DFT results

DFT (PBEsol) run on trigonal Ti-Ta-W compound Ti2TaW3 (P3m1, trigonal) (remark: without LO-TO splitting) finished: highest optical phonon frequency at Γ = 292 cm-1
PW91 run on Ni3Sn2 (Pnma) (remark: doubtful: it includes the strain energy of another functional's geometry) finished: E_form = -0.2 eV per atom [measured: Ni3Sn2 (phase not stated): formation enthalpy = -157 kJ/mol, or -0.325 eV/atom (298 K)]
PET-OMAD-S (machine-learned potential) run on fluorite-type Al2Cu (Fm-3m), neutral Cu vacancy, 48-atom cell, Cu-rich finished: ΔE_f = 1.5 eV
DFT (PBE) run on A-type Lu2O3, (0001) facet, 11.5-Å-thick slab finished: IP = 6.6 eV
PBE0@PBE run on rhombohedral WS2 finished: calculated band gap = 2.0 eV [measured: optical gap = 2.07 eV (3R)]
HSE06 hybrid DFT run on rhombohedral gallium aluminum sulfide (GaAlS3) (R-3, rhombohedral), Si_Ga, 12.5% Si doping finished: calculated maximum bandgap in the neighbourhood of the Fermi energy = 1.911 eV, calculated HOMO-LUMO energy gap ΔE_HL = 0.186 eV, largest local magnetic moment (spin contribution) = 0.197 Bohr magnetons
MACE-MPA-0 (machine-learned potential) run on monoclinic Ta-W-Mo compound Ta2WMo (C2/m, monoclinic) finished: E_form = -0.1 eV per atom
DFT (PBEsol) run on hafnium oxide (HfO2), (100) thin film, ~10 Å thick finished: electron affinity χ = 3.1 eV
DFT (PBEsol) run on orthorhombic Nb-Ru-Al compound NbRu3Al2 (Cmmm, orthorhombic), (010) facet, 12.7-Å-thick slab finished: calculated band gap = 0.0 eV
MACE-MPA-0 (machine-learned potential) run on PbTi4P6O24 (R-3), neutral Ti vacancy (site 2 of 2), 35-atom cell, from the pure elements finished: ΔE_f = 16.2 eV
DFT (PBE) run on tetragonal Sc-Ni-In compound Sc2Ni2In (P4/mbm, tetragonal), (100) facet, 3.5-Å-thick slab (remark: doubtful) finished: average DOS within approximately ±0.2 eV of the Fermi level = 0.780 states/eV per atom
r²SCAN+D3(BJ) run on Bi2TeSSe, atomically thin sheet (remark: doubtful) finished: IP = 6.2 eV